Simulation summary

VNi5Cu2 (space group I4/mmm), +2.4% biaxial strain in the (001) plane, other dimensions held; LDA; calculated VBM–CBM gap 0.00 eV
W2MoCo2Ni7 (space group C2/m), -1.5% biaxial strain in the (010) plane; HSE; calculated VBM–CBM gap 0.00 eV
SrO2 (space group Pnma), +1.6% biaxial strain in the (001) plane, other dimensions held; HSE; calculated VBM–CBM gap 4.32 eV
Pd2AgSn (space group P4/mmm), on the lattice of Pd2CuSn; GGA-PBEsol; calculated VBM–CBM gap 0.00 eV
YPb2TaO6 (space group I4/m), at 6 GPa; HSE; calculated VBM–CBM gap 2.98 eV
HCl (space group Fm-3m), at 1.5 GPa; HSE12; calculated VBM–CBM gap 0.00 eV
Ba3La4O9 (space group R3); PBEsol+D3(BJ); calculated VBM–CBM gap 2.89 eV
CdPtF6 (space group P-31c); GGA-PBEsol; calculated VBM–CBM gap 2.16 eV
RbCaVI2Cl4 (space group C2), spins alternating (110) planes; HSE; calculated VBM–CBM gap 2.68 eV
Sc4RhCo2Hg (space group R-3m), +2.4% biaxial strain in the (0001) plane, other dimensions held; PBEsol+DMFT; calculated VBM–CBM gap 0.00 eV
KMgCuS2 (space group P2/c); DD-PBE0; calculated VBM–CBM gap 4.13 eV
In2HfSiO7 (space group Cm); DD-r2SCANH; calculated VBM–CBM gap 5.74 eV